Calculated properties

Formula  Space group  System  Method  Volume [Å³ per atom]
Ru$_{4}$Pd$_{5}$  I4/mmm, #139  -  GAM  15
RhNi4  I4/mmm  +1% biaxial strain in the (001) plane  PBEsol  11